Simulation summary

We ran PBE0 on Cu2NiSiO4 [P2/m] (-0.8% uniaxial strain along [001]) and found that its lowest optical phonon at the zone centre (negative if imaginary) is 108.4 cm⁻¹.